r2SCAN+U shifted to the HSE06 gap predicts that F6FeHf (#71) has an energy at which direct absorption first reaches 1 per micrometre of 4.36 eV, a calculated offset of the absorption onset above the band gap of 0.29 eV, an energy at which direct absorption first reaches 10 per micrometre of 5.32 eV, a direct contribution to the absorption coefficient at 589 nm of 0.00 per μm and an ideal solar cell efficiency for a 0.5 μm thick absorber with direct absorption only of 0.0 %.